Computed values

Formula & Symmetry & Functional & Remark & Formation energy [eV per atom] \\
\hline
triclinic S5 Te3 V1 Zr1 & P1 & PBE & doubtful: this method may have relaxed the cell to another structure than the given one & -0.63 \\
triclinic ordered CaHf$_{0.25}$Zr$_{0.75}$Te$_{3}$ & P$\bar{1}$ & PBEsol & - & -1.09 \\
Pt2PdNiSi4 & Pm & RPBE & doubtful: it includes the strain energy of another functional's geometry & -0.52 \\
hexagonal As4 Au3 Pt1 Sr4 & P6$_{3}$/mmc & MACE-MPA-0 (machine-learned potential) & - & -0.95 \\